Computed values

Crystal & Case & Functional & Remark & out-of-plane polar shift between the cation and anion sublattices at cation layer 2 [Å] & out-of-plane polar shift between the cation and anion sublattices at cation layer 3 [Å] & out-of-plane polar shift between the cation and anion sublattices at cation layer 4 [Å] & out-of-plane polar shift between the cation and anion sublattices at cation layer 5 [Å] & out-of-plane polar shift between the cation and anion sublattices at cation layer 6 [Å] & out-of-plane polar shift between the cation and anion sublattices at cation layer 7 [Å] \\
\hline
ferroelectric o-phase (Pca21) Hf$_{0.5}$Zr$_{0.5}$O$_2$ (001) layer between two grounded W (110) contacts & 8 cation planes thick, ordered alloy, bcc W strained to fit the film, single domain, polarization counted from cubic fluorite, with Sn in place of all the outermost cations at its top interface, polarized toward the top interface, planes counted from the interface that the polarization points away from & r²SCAN+rVV10 & not checked against measurements; an interface reacted & 0.31 & 0.33 & 0.33 & 0.34 & 0.34 & 0.35 \\
ferroelectric o-phase (Pca21) ZrO$_2$ (001) layer between two grounded W (110) contacts & 8 cation planes thick, bcc W strained to fit the film, abrupt single-domain model, polarization counted from cubic fluorite, with 1/2 O removed for each outermost cation at its top interface, polarized away from the top interface, planes counted from the interface that the polarization points away from & r²SCAN+rVV10 & not checked against measurements & 0.30 & 0.31 & 0.31 & 0.32 & 0.32 & 0.32 \\
ferroelectric o-phase (Pca21) Hf$_{0.5}$Zr$_{0.5}$O$_2$ (001) layer between two grounded Cu (111) contacts & 8 cation planes thick, ordered alloy, fcc Cu strained to fit the film, abrupt single-domain model, polarization counted from cubic fluorite, polarized from bottom to top, with one O moved from the film's outermost layer into the electrode at the top interface, one per 79 Å², neutral cell, planes counted from the interface that the polarization points away from & r²SCAN+rVV10 & not checked against measurements & 0.31 & 0.32 & 0.32 & 0.33 & 0.34 & 0.38 \\
a shorted capacitor of polar (Pca21) Hf0.5Zr0.5O2 (001) between Ta-ended TaN(111) electrodes & 8 cation planes thick, ordered alloy, rock-salt TaN strained to fit the film, abrupt single-domain model, polarization counted from cubic fluorite, with 1/2 N added for each outermost cation at its top interface, polarized toward the top interface, planes counted from the interface that the polarization points away from & r²SCAN+rVV10 & not checked against measurements; an electrode reconstructed; the film became distorted at an interface & 0.27 & 0.28 & 0.29 & 0.28 & 0.28 & 0.15 \\
(001)-oriented polar orthorhombic Hf$_{0.5}$Zr$_{0.5}$O$_2$ (space group Pca2_1) between short-circuited oxygen-terminated IrO$_2$(100) electrodes & 8 cation planes thick, ordered alloy, rutile IrO2 strained to fit the film, abrupt single-domain model, polarization counted from cubic fluorite, with 1/2 O removed for each outermost cation at its top interface, polarized away from the top interface, planes counted from the interface that the polarization points away from & r²SCAN+rVV10 & not checked against measurements & 0.29 & 0.24 & 0.25 & 0.25 & 0.24 & 0.23 \\
FE Hf$_{0.5}$Zr$_{0.5}$O$_2$(001) (Pca2_1) between Si-terminated CoSi$_2$(001) plates with no voltage across them & 8 cation planes thick, ordered alloy, fluorite-type CoSi2 strained to fit the film, abrupt single-domain model, polarization counted from cubic fluorite, with 1/2 F added for each outermost cation at its top interface, polarized away from the top interface, planes counted from the interface that the polarization points away from & r²SCAN+rVV10 & not checked against measurements; the electrode is strained by up to 5.1%; an electrode reconstructed & 0.28 & 0.29 & 0.29 & 0.29 & 0.30 & 0.28 \\
ferroelectric o-phase (Pca21) Hf$_{0.5}$Zr$_{0.5}$O$_2$ (001) layer between two grounded Mo (110) contacts & 8 cation planes thick, ordered alloy, bcc Mo strained to fit the film, abrupt single-domain model, polarization counted from cubic fluorite, polarized from bottom to top, with one added H atom in the bottom electrode, one per 79 Å², neutral cell, planes counted from the interface that the polarization points away from & r²SCAN+rVV10 & not checked against measurements & 0.27 & 0.28 & 0.28 & 0.29 & 0.29 & 0.28 \\
(001)-oriented polar orthorhombic Hf$_{0.5}$Zr$_{0.5}$O$_2$ (space group Pca2_1) between short-circuited tantalum-terminated TaC(111) electrodes & 8 cation planes thick, ordered alloy, rock-salt TaC strained to fit the film, abrupt single-domain model, polarization counted from cubic fluorite, polarized from bottom to top, with one O moved from the film's outermost layer into the electrode at the top interface, one per 79 Å², neutral cell, planes counted from the interface that the polarization points away from & r²SCAN+rVV10 & not checked against measurements; an electrode reconstructed; the defect may be spread over several sites & 0.29 & 0.30 & 0.31 & 0.31 & 0.31 & 0.30 \\